the reaction SiH(CH3)3* → SiH(CH3)2* + CH3* on Ir(111) precovered with 11.6 F per nm², 1.03 nm² cell / harmonic transition-state theory on rev-vdW-DF2 (remark: this method missed its lab check on clean surfaces' barriers; any barrier to entering the layer is left out; only an estimate, as no saddle converged; may be too fast, as any rise to the separated fragments isn't counted) / base-10 logarithm of the reaction probability per incident gas molecule at 300 °C, if not blocked by the layer 0.0
one Ar atom on free-standing monolayer 1H-WSe2 with two Se vacancies, one in each face and as close as they can be / r2SCAN+rVV10 (remark: bonds of the sheet break open; new bonds form within the sheet) / ΔE_ZPE from the free gas to the transition state for permeation 0.025 eV
sapphire (aluminum(III) oxide), nearest-neighbor V(O)–Hf(Al) pair, charge 0, spin 1/2, about C1 symmetry, nucleus: O with 4 Al at 1.86 to 2.02 Å, 3.01 Å from the atom with the most spin / r2SCAN on HSE06 geometries (remark: in a test radical the isotropic part was over 25% off the all-electron value) / a_iso(¹⁷O) -32.9 MHz / electron–nuclear dipolar coupling constant T for ¹⁷O (A∥ = A_iso + 2T) -3.96 MHz
gallium(III) antimonide [F4̄3m, #216], in tension along [221], other stresses relaxed / r2SCAN / separation of the gallium–antimony neighbours most extended by the load at 0% applied tensile strain 2.657 Å / separation of the gallium–antimony neighbours most extended by the load at 1% applied tensile strain 2.670 Å / separation of the gallium–antimony neighbours most extended by the load at 2.5% applied tensile strain 2.692 Å / separation of the gallium–antimony neighbours most extended by the load at 5% applied tensile strain 2.731 Å / separation of the gallium–antimony neighbours most extended by the load at 7.5% applied tensile strain 2.773 Å / separation of the gallium–antimony neighbours most extended by the load at 10% applied tensile strain 2.817 Å
amorphous Si₃N₄ with NH₂ and NH surface densities of 4.3 and 4.3 nm⁻², etch step (*N)SiF3 + HF(g) + H2O(g) → *NH + H2O(g) + SiF4(g) (HF breaking the last Si-N back bond, with H2O as the proton's relay; once the site has reacted with 2 HF), at the Si that starts bonded to F at 1.58, F at 1.58, F at 1.58 and N at 1.67 Å, whose 1.67 Å bond breaks, 1.16 nm² cell / rev-vdW-DF2//r2SCAN+rVV10 (remark: not checked against measurements; a proton is already shared or passed in the adsorbed state; one patch of a glass that a learned potential made; one site of one small amorphous model; the surface is metastable, as it has a lower form) / total binding energy of the two coadsorbed reactants relative to the free molecules and surface (negative if bound) -1.36 eV
Si0.5Ge0.5(100)-(2×1), with one Cl on each dimer atom, etch step (*Ge)(*Si)GeCl2 + Cl(g) → (*Ge)GeCl3 + *Si• (Cl• breaking the Ge-Si back bond, from the Ge side; once the site has reacted with 1 Cl2), at a site where one Ge atom starts bonded to Cl at 2.18, Cl at 2.27, Si at 2.44, Ge at 2.53 Å, 1.22 nm² cell / HSE06-D3(BJ)//r2SCAN+rVV10 with a ωB97M-V cluster correction (remark: r2SCAN+rVV10 missed its lab check on barriers; includes the strain of a crowded layer; one random arrangement of the alloy; semilocal DFT tends to lower or remove radicals' barriers; the path was followed in a higher electronic state; the saddle may be that of another motion) / activation energy from the adsorbed state 0.23 eV / reverse activation energy 2.15 eV
gallium zinc oxide (amorphous, 1 Ga per 2 Zn), O atom (bonded to 1 Ga and 3 Zn; 3.14 Å from the defect) at an O vacancy holding two H (charge +2; as one H on metal and a hydroxyl; the missing O was bonded to 1 Ga and 3 Zn; nearest metals Zn at 1.7 Å, Zn at 2.0 Å, Zn at 2.9 Å, Ga at 3.0 Å and Zn at 3.1 Å) / r2SCAN (remark: not checked against measurements; a learned potential made the glass; includes a lasting rearrangement of the glass; without the cell's charged background, about 0.2 eV higher per unit of positive charge; with the core hole its sign may differ) / initial-state ΔBE(O 1s) vs. the O mean in the defect-free film 0.11 eV / initial-state contribution to the O 1s binding energy shift, referenced to the same atom with no defect present 0.07 eV
borosilicate glass B-O scission by OH⁻ (aqueous, cluster model B(OH)₂-OSi(OH)₃), 2 further explicit waters, etchant at 1 mol/L, associative path / ωB97M-V/C-PCM//B3LYP-D4 (remark: this method missed its lab check) / Gibbs energy change ΔG for forming the prereaction complex from the separated reactants at 25 °C -48.8 kJ mol⁻¹ / G(TS1) − G(separated reactants) for B–O formation at 25 °C 2.1 kJ mol⁻¹ / ΔG(INT1, adduct) at 25 °C relative to separated reactants 4.1 kJ mol⁻¹ / Gibbs free energy of the second intermediate (adduct) relative to the separated reactants at 25 °C -47.5 kJ mol⁻¹ / TS3 free energy vs. free reactants (B-O bond rupture, 25 °C) 2.8 kJ mol⁻¹ / Gibbs energy ΔG of the post-reactive complex relative to the reactants at infinite separation (25 °C) -41.8 kJ mol⁻¹